Computed values

Q: What does r²SCAN+rVV10+SOC give for LaLuCo2Si2 [Imma] (-2.4% uniaxial strain along [100]) (remark: doubtful: the gap is so narrow that the bands may be crossed or inverted)?
A: The calculated E$_{g}$ is 0.1 eV.

Q: What does AM05 give for rhombohedral PbHgCl$_{6}$ [No. 148]?
A: The calculated E$_{g}$ is 0.7 eV.

Q: What does HISS+SOC give for cubic perovskite ZrBaO$_{3}$ (+4.5% shear strain between [110] and [001])?
A: The calculated E$_{g}$ is 5.2 eV.
In the lab, unstrained ZrBaO3 (cubic perovskite, Pm-3m) shows a band gap of 5.3 eV.

Task: estimate the r2SCAN result for monoclinic Zn$_{4}$Mg$_{2}$SrBaGe$_{4}$ [No. 12].
Answer: calculated E$_{g}$ 0.0 eV

Task: estimate the HSEsol result for tetragonal YBa$_{2}$O$_{4}$ [No. 139] (on the lattice of Ba2InO4).
Answer: calculated E$_{g}$ 0.0 eV

Q: What does HSE06 give for HfTaN2 [I41/amd]?
A: The calculated E$_{g}$ is 0.0 eV.

Task: estimate the r²SCAN+SOC result for tetragonal InZnTiHf [No. 99] (-1.2% biaxial strain in the (001) plane).
Answer: calculated E$_{g}$ 0.0 eV

Q: What does HSE06 give for cubic Al$_{4}$TiSc [No. 216] (on the lattice of ScHfAl4)?
A: The calculated E$_{g}$ is 0.0 eV.

Q: What does rev-vdW-DF2 give for trigonal Pt$_{2}$ScLaGe$_{2}$ [No. 164]?
A: The calculated E$_{g}$ is 0.0 eV.

Task: estimate the r2SCAN result for monoclinic ordered In$_{0.5}$Ga$_{0.5}$Se [No. 15].
Answer: calculated E$_{g}$ 0.6 eV

Q: What does vdW-DF2 give for chalcopyrite ZnSiP2 [I-42d] (-3% uniaxial strain along [110])?
A: The calculated E$_{g}$ is 1.6 eV.
Experimentally, unstrained ZnSiP2 (I-42d) has a band gap of 2.14 eV (124 K, pseudodirect or indirect, weak, E perpendicular to c, possibly defect-related, absorption).

Task: estimate the r²SCAN+D3(BJ)-ATM result for tetragonal KP$_{3}$ [No. 140] (on the lattice of RbP3).
Answer: calculated E$_{g}$ 1.5 eV

Task: estimate the v2-sregTM result for rhombohedral Sr$_{2}$NBr [No. 160] (on the lattice of Ca2NBr).
Answer: calculated E$_{g}$ 1.8 eV

Q: What does optB86b-vdW give for fcc Pt (+0.75% biaxial strain in the (111) plane)?
A: The calculated E$_{g}$ is 0.0 eV.
Experimentally, unstrained Pt (Fm-3m) has a band gap of 0 eV (a metal, no gap).

Q: What does HSE06 give for tetragonal ZnPd$_{2}$V [No. 123] (on the lattice of VNi2Zn)?
A: The calculated E$_{g}$ is 0.0 eV.

Task: estimate the PBEsol0 result for ScYO3 [R-3] (on the lattice of ScInO3).
Answer: calculated E$_{g}$ 7.0 eV
Experimentally, ScYO3 (amorphous) has a band gap of 6.0 eV (film).

Task: estimate the HSE06 result for 2H-MoTe$_{2}$ (-0.5% uniaxial strain along [11-20]).
Answer: calculated E$_{g}$ 1.2 eV
Experiment gives unstrained MoTe2 (2H, P63/mmc) a band gap of 1.0 eV (bulk, indirect).

Q: What does HSE06 give for tetragonal VTiAs [No. 129]?
A: The calculated E$_{g}$ is 0.0 eV.

Task: estimate the HSE06 result for orthorhombic ordered Sn$_{0.25}$Si$_{0.75}$ [No. 44] (-0.8% uniaxial strain along [001]).
Answer: calculated E$_{g}$ 0.7 eV

Q: What does optB86b-vdW give for orthorhombic NbAlSn$_{2}$O$_{6}$ [No. 25]?
A: The calculated E$_{g}$ is 1.2 eV.

Task: estimate the HSE06 result for rhombohedral CuLaO$_{3}$ [No. 167].
Answer: calculated E$_{g}$ 0.0 eV

Task: estimate the r²SCAN+rVV10 result for monoclinic Pb$_{2}$O$_{3}$ [No. 14].
Answer: calculated E$_{g}$ 1.4 eV

Q: What does HSE12+SOC give for tetragonal Zn$_{2}$Pt [No. 139]?
A: The calculated E$_{g}$ is 0.0 eV.

Q: What does HSE06 give for delafossite YCuO2 [R-3m]?
A: The calculated E$_{g}$ is 4.0 eV.
Experimentally, YCuO2 (phase not stated) has an optical gap of 3.5 eV.